[DFT-r2SCAN] SrPt2Au3 in P6/mmm: gold electric field gradient (Vzz) = 27.2 ×10²¹ V/m², ηQ(Au) = 0.42, Au quadrupolar coupling constant CQ (absolute value) = 360 MHz, highest NQR transition frequency for Au = 185 MHz
[DFT-r2SCAN] Ir2ZnSn in I4/mmm: iridium electric field gradient (Vzz) = 15.5 ×10²¹ V/m², ηQ(Ir) = 0.00, Ir quadrupolar coupling constant CQ (absolute value) = 305 MHz, highest NQR transition frequency for Ir = 152 MHz
[DFT-r2SCAN] Li3IrH6 in Pnma: iridium electric field gradient (Vzz) = 4.03 ×10²¹ V/m², ηQ(Ir) = 0.29, Ir quadrupolar coupling constant CQ (absolute value) = 79.6 MHz, highest NQR transition frequency for Ir = 40.3 MHz
[r²SCAN+U+rVV10] KHgMnBr5 in C2/c: mercury electric field gradient (Vzz) = -19.3 ×10²¹ V/m², ηQ(Hg) = 0.40
[DFT-r2SCAN] La8CoIr2 in C2/m: iridium electric field gradient (Vzz) = -34.4 ×10²¹ V/m², ηQ(Ir) = 0.13
[r²SCAN+rVV10] Na2Ce2US6 in C2/m: sodium electric field gradient (Vzz) = -0.194 ×10²¹ V/m², ηQ(Na) = 0.34, Na quadrupolar coupling constant CQ (absolute value) = 0.488 MHz, highest NQR transition frequency for Na = 0.249 MHz
[DFT-r2SCAN] Zr5Au3B in P6_3/mcm: gold electric field gradient (Vzz) = 17.3 ×10²¹ V/m², ηQ(Au) = 0.53, Au quadrupolar coupling constant CQ (absolute value) = 228 MHz, highest NQR transition frequency for Au = 119 MHz
[DFT-r2SCAN] SrIr4In6 in I-42m: iridium electric field gradient (Vzz) = 19.7 ×10²¹ V/m², ηQ(Ir) = 0.14